Calculated properties

gas-phase ion-pair formation e⁻ + In(EtCp)Me2 → InMe2⁺ + EtCp⁻ + e⁻ | B2GP-PLYP-D3(BJ)//ωB97X-D3(BJ) (remark: not checked against measurements) | thermochemical threshold energy at 0 K: 6.73 eV
gas-phase electron-impact dissociative ionization GaCl₂(NH₃) + e⁻ → NH₃⁺ + GaCl₂ + 2e⁻ | B2GP-PLYP-D3(BJ)//ωB97X-D3(BJ) (remark: not checked against measurements) | thermochemical threshold energy at 0 K: 10.98 eV
the gas-phase dissociative electron attachment e⁻ + CoCl2(SMe2) → CoCl(SMe2)⁻ (as loosely held pieces) + Cl | r2SCAN-D4//ωB97X-D3(BJ) (remark: not checked against measurements; a ground state's spin is unsure) | thermochemical threshold energy at 0 K: 2.82 eV
gas-phase F⁺ formation via e⁻ + TaF → Ta + F⁺ + 2e⁻ | CCSD(T)//ωB97X-D3(BJ) (remark: not checked against measurements; includes a large, rough spin-orbit shift; spin-contaminated; an atom's spin-orbit lowering may be too small) | thermochemical threshold energy at 0 K: 23.33 eV
gas-phase dissociative electron attachment e⁻ + AlMe3(CO) → AlMe2(CO)⁻ + CH3 | B2GP-PLYP-D3(BJ)//ωB97X-D3(BJ) (remark: not checked against measurements) | thermochemical threshold energy at 0 K: 2.56 eV
gas-phase dissociative electron attachment e⁻ + Mo(CO)(CNMe) → Mo(CO) + CNMe⁻ (as loosely held pieces), CNMe: methyl isocyanide | CCSD(T)//ωB97X-D3(BJ) (remark: not checked against measurements; some of this molecule's thresholds have a large triples correction; a ground state's spin is unsure) | thermochemical threshold energy at 0 K: 1.95 eV
dissociative electron attachment to gas-phase RuF₂(CO)₂ yielding RuF(CO)₂⁻ + F | PBE0-D3(BJ)//ωB97X-D3(BJ) (remark: not checked against measurements; a ground state's spin is unsure) | thermochemical threshold energy at 0 K: 0.74 eV
dissociative electron capture by gaseous TaF₅(CO) to form the TaF₅⁻ anion and neutral CO | r2SCAN-D4//ωB97X-D3(BJ) (remark: not checked against measurements) | thermochemical threshold energy at 0 K: -0.63 eV
gas-phase dissociative electron attachment e⁻ + AlCl2(NEt2) → AlCl(NEt2) + Cl⁻ | r2SCAN-D4//ωB97X-D3(BJ) (remark: not checked against measurements) | thermochemical threshold energy at 0 K: 1.42 eV
gas-phase dissociative electron attachment e⁻ + Hf(OMe)2 → Hf(OMe) + OCH3⁻ | B2GP-PLYP-D3(BJ)//ωB97X-D3(BJ) (remark: not checked against measurements) | thermochemical threshold energy at 0 K: 3.80 eV
gas-phase dissociative electron attachment e⁻ + SiF2(OEt) → SiF(OEt)⁻ + F | ωB97M-V//ωB97X-D3(BJ) (remark: not checked against measurements) | thermochemical threshold energy at 0 K: 4.41 eV
dissociative electron attachment to gas-phase MoCl₃Br₂ yielding MoCl₃Br⁻ + Br | ωB97M-V//ωB97X-D3(BJ) (remark: not checked against measurements; unsure, as CCSD(T) disagrees) | thermochemical threshold energy at 0 K: -1.97 eV
gas-phase dissociative ionization e⁻ + ZnMe(NEtMe) → ZnMe⁺ + NEtMe + 2 e⁻ | B2GP-PLYP-D3(BJ)//ωB97X-D3(BJ) (remark: not checked against measurements) | thermochemical threshold energy at 0 K: 10.26 eV
electron-induced dipolar dissociation of gaseous CFI₃ into I⁻ and CFI₂⁺ | PBE0-D3(BJ)//ωB97X-D3(BJ) (remark: not checked against measurements) | thermochemical threshold energy at 0 K: 6.48 eV
gas-phase negative ion formation via e⁻ + BCl(OH)₂ → B(OH)₂ + Cl⁻ | B2GP-PLYP-D3(BJ)//ωB97X-D3(BJ) (remark: not checked against measurements) | thermochemical threshold energy at 0 K: 1.62 eV
gas-phase EI fragmentation pathway C(OH)₂ + e⁻ → [C(OH)]⁺ + OH + 2e⁻ | CCSD(T)//ωB97X-D3(BJ) (remark: not checked against measurements) | thermochemical threshold energy at 0 K: 12.58 eV